DFT results

[a learned potential] amorphous Al51Si49 oxide: specific mass = 2.507 g/cm3, atom density = 74.75 atoms/nm³, mean cation coordination number = 4.161
[r2SCAN+rVV10] 34.9Y2O3–23.8Al2O3–41.3HfO2 glass (mol%) (remark: a learned potential made the glass): gravimetric density = 5.939 g/cm3, elastic modulus = 129 GPa, mean cation coordination number = 5.86, average bond distance = 2.138 Å, formation energy = -3.66 eV per atom
[r2SCAN+rVV10] 90.5Al2O3-9.5TiO2 glass (mol%) (remark: a learned potential made the glass): gravimetric density = 3.204 g/cm3, elastic modulus = 158 GPa, mean cation coordination number = 4.64, average bond distance = 1.815 Å, formation energy = -3.23 eV per atom
[r2SCAN] Fe55B31Al14 glass (remark: a learned potential made the glass): gravimetric density = 6.232 g/cm3, average atomic coordination = 11.8, average bond distance = 2.418 Å, formation energy = -0.0446 eV per atom
[r2SCAN+rVV10] 77Al2O3-23P2O5 glass (mol%) (remark: a learned potential made the glass): gravimetric density = 2.951 g/cm3, elastic modulus = 115 GPa, mean cation coordination number = 4.41, average bond distance = 1.747 Å, formation energy = -3.01 eV per atom
[r2SCAN+rVV10] 82.5SiO2-14.4GeO2-3.1P2O5 glass (mol%) (remark: a learned potential made the glass): gravimetric density = 2.424 g/cm3, elastic modulus = 59.9 GPa, mean cation coordination number = 4.03, average bond distance = 1.635 Å, formation energy = -2.73 eV per atom
[r2SCAN+rVV10] 78.8SnO2–15.8In2O3–5.5Al2O3 glass (mol%) (remark: a learned potential made the glass): gravimetric density = 6.396 g/cm3, elastic modulus = 119 GPa, mean cation coordination number = 5.74, average bond distance = 2.077 Å, formation energy = -1.86 eV per atom
[r2SCAN+rVV10] amorphous In84Zn16 oxide (remark: a learned potential made the glass): gravimetric density = 6.668 g/cm3, elastic modulus = 102 GPa, mean cation coordination number = 5.32, average bond distance = 2.135 Å, formation energy = -1.73 eV per atom
[r2SCAN+rVV10] HfO0.878N0.748 glass (remark: a learned potential made the glass): gravimetric density = 9.775 g/cm3, elastic modulus = 155 GPa, mean cation coordination number = 5.84, average bond distance = 2.127 Å, formation energy = -2.75 eV per atom
[r2SCAN+rVV10] amorphous Ge44Se39Te17 (remark: a learned potential made the glass): gravimetric density = 4.847 g/cm3, elastic modulus = 24.2 GPa, average atomic coordination = 2.88, average bond distance = 2.525 Å, formation energy = -0.0841 eV per atom
[r2SCAN+rVV10] amorphous Ta52Al48 oxide (remark: a learned potential made the glass): gravimetric density = 6.095 g/cm3, elastic modulus = 120 GPa, mean cation coordination number = 5.22, average bond distance = 1.906 Å, formation energy = -3.09 eV per atom
[r2SCAN+rVV10] 57.3Ta2O5–38.7SiO2–4Ga2O3 glass (mol%) (remark: a learned potential made the glass): gravimetric density = 6.101 g/cm3, elastic modulus = 71.7 GPa, mean cation coordination number = 5.08, average bond distance = 1.877 Å, formation energy = -2.95 eV per atom
[r2SCAN] Fe78B15Zr7 glass (remark: a learned potential made the glass): gravimetric density = 7.342 g/cm3, average atomic coordination = 12.2, average bond distance = 2.549 Å, formation energy = 0.0211 eV per atom
[r2SCAN+rVV10] 83.7SiO2–11Al2O3–5.2B2O3 glass (mol%) (remark: a learned potential made the glass): gravimetric density = 2.287 g/cm3, elastic modulus = 70.0 GPa, mean cation coordination number = 3.93, average bond distance = 1.625 Å, formation energy = -2.95 eV per atom
[a learned potential] amorphous Si61Ta39 oxynitride with 34% N: specific mass = 4.682 g/cm3, atom density = 69.63 atoms/nm³, mean cation coordination number = 4.408
[r2SCAN] Fe69P16W8Cr7 glass (remark: a learned potential made the glass): gravimetric density = 8.377 g/cm3, average atomic coordination = 12.4, average bond distance = 2.595 Å, formation energy = 0.0194 eV per atom
[r2SCAN+rVV10] amorphous Hf52Si32La16 oxynitride with 20% N (remark: a learned potential made the glass): gravimetric density = 6.854 g/cm3, elastic modulus = 114 GPa, mean cation coordination number = 5.52, average bond distance = 2.099 Å, formation energy = -3.06 eV per atom
[r2SCAN+rVV10] As45Si16Se39 glass (remark: a learned potential made the glass): gravimetric density = 4.031 g/cm3, elastic modulus = 18.8 GPa, average atomic coordination = 2.77, average bond distance = 2.399 Å, formation energy = -0.120 eV per atom
[r2SCAN+rVV10] 42.1In2O3–16.7Ga2O3–25.4ZnO–15.9SnO2 glass (mol%) (remark: a learned potential made the glass): gravimetric density = 6.415 g/cm3, elastic modulus = 115 GPa, mean cation coordination number = 5.28, average bond distance = 2.083 Å, formation energy = -1.80 eV per atom
[r2SCAN+rVV10] amorphous In53Zn37W10 oxide (remark: a learned potential made the glass): gravimetric density = 6.620 g/cm3, elastic modulus = 103 GPa, mean cation coordination number = 5.11, average bond distance = 2.078 Å, formation energy = -1.79 eV per atom
[r2SCAN+rVV10] As36Ge27Te37 glass (remark: a learned potential made the glass): gravimetric density = 5.208 g/cm3, elastic modulus = 27.5 GPa, average atomic coordination = 2.94, average bond distance = 2.578 Å, formation energy = 0.0815 eV per atom
[r2SCAN+rVV10] 71.4HfO2–20.5ZrO2–8.1Lu2O3 glass (mol%) (remark: a learned potential made the glass): gravimetric density = 8.724 g/cm3, elastic modulus = 144 GPa, mean cation coordination number = 6.48, average bond distance = 2.134 Å, formation energy = -3.72 eV per atom
[r2SCAN+rVV10] 92.5HfO2-7.5Al2O3 glass (mol%) (remark: a learned potential made the glass): gravimetric density = 8.807 g/cm3, elastic modulus = 154 GPa, mean cation coordination number = 6.18, average bond distance = 2.078 Å, formation energy = -3.67 eV per atom
[r2SCAN] Zr67W28Al5 glass (remark: a learned potential made the glass): gravimetric density = 9.097 g/cm3, average atomic coordination = 12.4, average bond distance = 3.103 Å, formation energy = 0.156 eV per atom